Simulation summary

Within MEAM (force field), Co7Cu3 in Amm2 (ε_[010] = +1%, uniaxial) is found to have a total energy per atom referenced to zero strain of 0.740 meV/atom and an axial stress under uniaxial loading (tensile positive) of 2.051 GPa. Within MACE-MPA-0 (machine-learned potential), C2SiTi in P3m1 (ε_[0001] = -1%, uniaxial) is found to have a total energy per atom referenced to zero strain of 0.886 meV/atom and an axial stress under uniaxial loading (tensile positive) of -2.356 GPa.